First-principles data

HSE06 gives C on Si's site with added H near the interface of SiO2 on the polar faces of 4H-SiC (3.8 Å into the 4H-SiC from interface 2, the C face, (000-1), of 4H-SiC against SiO2) (remark: one site in one model; the passivant doesn't stay bonded at the defect) a net spin moment of the cell at charge +1 of 0.00 μB.
HSE06 gives an O vacancy with added 2 H near the interface of Hf0.5Zr0.5O2/SiO2 on Si(001) (0.1 Å into the amorphous SiO2 from interface 2, the first interface of SiO2 with Hf0.5Zr0.5O2) (remark: one site in one model) a net spin moment of the cell at charge 0 of 0.00 μB.
HSE06 predicts that Ga on As's site near the interface of Al2O3 on In0.5Ga0.5As(110) (9.1 Å into the In0.5Ga0.5As from interface 2, the lower (110) face of In0.5Ga0.5As against Al2O3, at a site bonded to 2 Ga + 2 In) (remark: one site in one model) has a net spin moment of the cell at charge +1 of 1 μB, a minimum bond length at the Ga atom (Ga–Ga bond), charge state +1 of 2.438 Å, an intrinsic atomic orbital charge, Ga atom, q = +1 of -0.05 e and a maximum Hirshfeld spin moment on a single atom (Ga), charge state +1 of 0.23 μB.
HSE06 gives an O vacancy with added N near the interface of amorphous ZrO2 on amorphous SiO2 (0.3 Å into the amorphous ZrO2 from interface 1) (remark: one site in one model) a net spin moment of the cell at charge -1 of 0.00 μB, a d(N–Si), shortest bond of the N atom, q = -1 of 1.671 Å and an intrinsic atomic orbital charge, N atom, q = -1 of -1.06 e.